Calculated properties

[PBEsol] α-cristobalite SiO₂(101) surface with 4.9 single silanol groups per nm², band of the bend of OH bonded to Si (mixed with the Si-O stretch of OH bonded to Si; motion of the slab's own bonds; the higher in wavenumber of 2 such; 2 modes per cell) at the reacting site before the step O-SiMe3* + HfCl4 → O-HfCl3* + SiMe3Cl (earlier: SiMe3(NMe2) binds at O-H and loses NMe2 as HNMe2), slab model with a cell area of 1.6 nm² (remark: not checked against measurements; rough, from few k-points): sum of the two in-plane components of the infrared intensity per cell = 230 km/mol